Cu6AlGe (Pmm2); r2SCAN; electrons per atom (filled shells, Cu 3d): 9.7; band centre from the Fermi level (filled shells, Cu 3d): -3.47 eV; electrons per atom (filled shells, Al 3p): 2.9; band centre from the Fermi level (filled shells, Al 3p): -3.94 eV; electrons per atom (filled shells, Ge 4s): 1.6; band centre from the Fermi level (filled shells, Ge 4s): -9.21 eV
Ru2CrGa (P4/mmm); r2SCAN; formation energy: -0.19 eV per atom
francium sodium niobium oxide (FrNa₂NbO₄) (I4̄2m, tetragonal); r2SCAN; formation energy: -2.34 eV per atom
full-Heusler ScAu₂Al; r2SCAN; bulk modulus: 129 GPa
NaMgBO₃ (C2/c, monoclinic); r2SCAN; mean Bader charge (Na): 0.88 e; mean Bader charge (Mg): 1.77 e; mean Bader charge (B): 2.40 e; mean Bader charge (O): -1.68 e
Mg30ZnSnO32 (P4/mmm); r2SCAN; field gradient Vzz (Zn): -8.42 ×10²¹ V/m²; field gradient's asymmetry (Zn): 0.00; quadrupole coupling size (Zn): 24.8 MHz; highest NQR line (Zn): 7.45 MHz; field gradient Vzz (Sn): 1.04 ×10²¹ V/m²; field gradient's asymmetry (Sn): 0.00
francium osmium bromide (Fr₂OsBr₆) (Fm3̄m, cubic); r2SCAN+rVV10; field gradient Vzz (Fr): -3.05 ×10²¹ V/m²; field gradient's asymmetry (Fr): 0.06; field gradient Vzz (Br): 38.0 ×10²¹ V/m²; field gradient's asymmetry (Br): 0.20; quadrupole coupling size (Br): 284 MHz; highest NQR line (Br): 143 MHz
copper nickel rhodium sulfide (CuNiRhS₄) (Imma, orthorhombic); r2SCAN; electrons per atom (filled shells, S 3p): 4.5; band centre from the Fermi level (filled shells, S 3p): -4.00 eV
β-potassium bismuth sulfide; r2SCAN+rVV10; bulk modulus: 45 GPa
Ba2CoGe2O7 (P-421m); r2SCAN+U; field gradient Vzz (Ba): -8.92 ×10²¹ V/m²; field gradient's asymmetry (Ba): 0.49; quadrupole coupling size (Ba): 50.9 MHz; highest NQR line (Ba): 26.5 MHz; field gradient Vzz (Co): 5.30 ×10²¹ V/m²; field gradient's asymmetry (Co): 0.00
CoGeIrO6 (P-31c); r2SCAN+U; electrons per atom (filled shells, Co 3d): 7.1; band centre from the valence band top (filled shells, Co 3d): -2.94 eV; electrons per atom (filled shells, Ge 4s): 0.6; band centre from the valence band top (filled shells, Ge 4s): -8.04 eV; electrons per atom (filled shells, Ge 4p): 0.8; band centre from the valence band top (filled shells, Ge 4p): -5.67 eV
sodium strontium gold selenide (NaSrAuSe₂) (P2/c, monoclinic); r2SCAN+rVV10; electron density of states mass: 0.77 m_e; effective density of conduction states at 300 K: 1.7e+19 per cm³; distance to the next conduction band: 0.03 eV; hole mass: 0.74 m_e; hole density of states mass: 0.74 m_e; effective density of valence states at 300 K: 1.6e+19 per cm³